According to r²SCAN, Mo3CuS3 [P6_3/mmc, #194] has a net moment of 0.00 μB/atom.
At the r2SCAN+rVV10 level, Cs2Ca2BrCl5 [P4/m] shows a net moment of 0.00 μB/atom.
According to r²SCAN, AlSrSbTe4 [Pmma, #51] has a net moment of 0.00 μB/atom.
According to HSE06, KNaIn2Te4 [I-4] has a net moment of 0.00 μB/atom.
According to r2SCAN+U, La3Co2O7 [Imm2] (remark: the magnetic order is undecided) has a net moment of 0.42 μB/atom.
According to r2SCAN+rVV10, PtK2Cl4 [P4/mmm, #123] has a net moment of 0.00 μB/atom.
At the r²SCAN level, SnNi4Ge [Pmn2_1, #31] shows a net moment of 0.00 μB/atom.
At the r²SCAN level, FeVC [P4/nmm, #129] (remark: the magnetic order is undecided) shows a net moment of 0.95 μB/atom.
According to r²SCAN, TiAlLaBaO6 [F-43m, #216] has a net moment of 0.00 μB/atom.
According to PBE, BiKTe2 [R-3m, #166] has a net moment of 0.00 μB/atom.
At the r2SCANh level, CuSc3SiS7 [P63] shows a net moment of 0.00 μB/atom.
According to r²SCAN, Fe2CuKS4 [I-4m2, #119] has a net moment of 0.00 μB/atom.
At the r²SCAN level, AgMgSc [P-62m, #189] shows a net moment of 0.00 μB/atom.
According to r²SCAN, Ni5Sr3Li2N4 [Immm, #71] (remark: the magnetic order is undecided) has a net moment of 0.11 μB/atom.
According to HSE06, SrBa2TeO6 [Fm-3m, #225] has a net moment of 0.00 μB/atom.
According to r²SCAN, ReLi2O4 [I4_1md, #109] has a net moment of 0.14 μB/atom.